Simulation summary

When the (112̄0) face of AlCZr₂ [R3̄m] (slab thickness = 4.9 Å) is calculated with r²SCAN+SOC, the E_vac − E_F is 3.5 eV.
When an isolated sheet of Nb₂PtSe₆ [C2/m] (2L) is calculated with HSE06+D3(BJ) (remark: doubtful), the E_vac − E_F is 5.2 eV.